Calculated properties

## clean MgO(100), surface Mg atom (bonded to 4 O, and to F of the adsorbate; level with the adsorbate-free surface's top heavy atom; one of 3 alike) beside reacted XeF2 (split into Xe (with no bond to the surface) and 2 × F (on Mg)), at a coverage of 0.71/nm²
HSE06 ΔSCF on r²SCAN+rVV10 geometries results
remark: its lab check passed, but had no case like this; other products may be lower
Mg 2p3/2 binding energy shift relative to the substrate peak: 1.16 eV